According to r²SCAN+rVV10 with HSE06 band edges, the Ag(111)/TiO2(101) (rutile structure) interface has an electron barrier of 0.43 eV. As measured, Ag on TiO2 has a Schottky barrier for electrons of 0.9 eV (film, approximate, after annealing at 250 C in air, I-V).